Computed values

| compound | space group | case | theory | remark | result |
|---|---|---|---|---|---|
| alpha-quartz silica | - | oxygen–silicon divacancy, in its lowest form at each charge | r2SCAN | depends on the cell's size; not checked against measurements | pressure derivative of the (0/-1) level position above the valence-band maximum 68 meV/GPa; pressure derivative of the (0/-1) level depth below the conduction-band minimum 25 meV/GPa |
| non-crystalline InGaZnO4 formed by cooling at 3 kelvin per picosecond | - | O atom (bonded to 2 In and 2 Ga; to 2 In and 1 Ga without the defect; 2.59 Å from the defect) at interstitial H (charge -1; as H on metal; nearest metals Ga at 1.8 Å, In at 1.9 Å, Ga at 2.6 Å, In at 2.8 Å and Zn at 3.5 Å) | r2SCAN | such values missed their lab check; a learned potential made the glass; usually not the lowest form at this charge; includes a lasting rearrangement of the glass | ¹⁷O quadrupolar coupling constant C_Q -2.44 MHz; quadrupolar asymmetry 0.70 |
| As dangling bond (backed by two Ga and one Al) with S in place of the As near the interface of Al2O3 on As-terminated GaAs(001) | - | 1.0 Å into the GaAs from interface 2, the lower As-terminated (001) face of GaAs against Al2O3 | TASK | one site in one model; shallow levels aren't counted | q (E_VBM ≤ EF ≤ E_CBM, GaAs) 0.00 e |
| NbAl3 | I4/mmm | D022 structure, under a constant hydrostatic pressure of 8 GPa, in tension along [100], other stresses relaxed, stress and strain counted from the hydrostatic state | r2SCAN | past the first instability in r2SCAN | Nb-Al bond length (most elongated bond of this type) under a tensile strain of 15% 3.033 Å; Nb-Al bond length (most elongated bond of this type) under a tensile strain of 16.2% 3.055 Å; Nb-Al bond length (most elongated bond of this type) under a tensile strain of 17.5% 3.124 Å |
| Co(CH3N(CH2)CH2CH2N(CH3)CH3) adsorbed on Co/Si-terminated CoSi2(110) | - | - | rev-vdW-DF2 | - | net charge of the adsorbed species by Bader analysis -0.48 e; ΔΦ_ads at an area of 1.21 nm² per adsorbate -1.54 eV; ω_max of the adsorbate (harmonic) 3037 1/cm |
| adsorbate-free wurtzite ZnO(10-10) | - | band of the Hf-Cl stretch of Cl bonded to Hf (mixed with the antisymmetric Zn-O stretch of O bonded to Hf and three Zn; one mode per cell) at the reacting site after the step HfCl4 → HfCl3* + Cl*, 1.3 nm² cell | PBEsol | such values missed their lab check in r2SCAN+rVV10; the product may have lower forms; less sure, as it couples to atoms that were held | harm. freq. 381 1/cm |
| 4H-silicon carbide | - | substitutional Sc on the Si site neighboring substitutional vanadium on the Si site, 4H polytype, charge -1, spin 1/2, on the quasi-cubic site of Si and the quasi-cubic site of Si, about C1 symmetry, nucleus: Si with 4 C at 1.86 to 1.89 Å, 3.07 Å from the atom with the most spin, mean of 2 alike | PBEsol on HSE06 geometries | the isotropic part lacks core polarization | ²⁹Si Fermi contact term -34.6 MHz; axial component b of the ²⁹Si hyperfine tensor (A∥ = a + 2b) -1.70 MHz |
| VN | P-6m2 | F trapped at a vacancy of V, F next to 2 V and 4 N, including the vacancy's formation, F taken from F2 gas, removed V referred to the pure element | r²SCAN+rVV10 on rescaled r²SCAN geometries | not checked against measurements | solution energy without ZPE correction 4.27 eV; impurity solution energy after r2SCAN zero-point correction 4.34 eV |
| wurtzite AlN | P63mc | Ca on Al's site next to Sc on Al's site, charge 0, spin 1/2, about C1 symmetry, nucleus: Sc with 5 N at 2.01 to 2.88 Å, part of the defect, 4.0 Å from the atom with the most spin | r²SCAN on HSE06 geometries | not checked against measurements | eQV_zz/h at the ⁴⁵Sc nucleus -9.73 MHz |
| Mn at the Σ7 symmetric tilt grain boundary of bcc Mo with boundary plane (321) and tilt axis [-111] | - | one solute atom per 0.93 nm² | r2SCAN | this method missed its lab check | ΔE_seg for the most stable segregation site, bulk Mo substitutional reference (negative = attractive) -0.54 eV |
| CH3CH2I(ads) → C2H5(ads) + I(ads) on Ru(0001) at a CH3 precoverage of 5.9 nm⁻² | - | 1.02 nm² cell | RPBE//rev-vdW-DF2 | - | reaction barrier measured from the adsorbed reactant 0.21 eV; Ea of the reverse step, with the products adsorbed apart as the reference 1.27 eV; transition-state energy relative to that on the clean surface, both referenced to the gas phase 0.54 eV |
| anatase TiO2 with 1 S for O in 16 formula units | - | stress-free, space group P1 | DD-PBE0 on r²SCAN+rVV10 geometries | not checked against measurements; functionals give different space groups | calculated electronic band gap 2.74 eV |